First-principles data

(010) CuNiYLa surface (Amm2), 5.6 Å slab / GGA-PBEsol / density of states within about 0.2 eV of the Fermi level 0.949 states/eV per atom
PdIr2Y4 (R-3m) / r2SCAN+D3(BJ)-ATM / density of states within about 0.2 eV of the Fermi level 0.475 states/eV per atom